Calculated properties

According to r2SCAN on r2SCAN+rVV10 geometries, a surface Ir atom (bonded to 9 Ir, and to O of the adsorbate; 0.1 Å above the adsorbate-free surface's top heavy atom; one of 2 alike) beside intact adsorbed OH on bare Ir(111) (coverage 0.98 per nm²) has a net Bader charge of the iridium atom in the ground state of 0.15 e and a Bader charge on Ir in the core-hole state, including the charge of the hole of -0.01 e.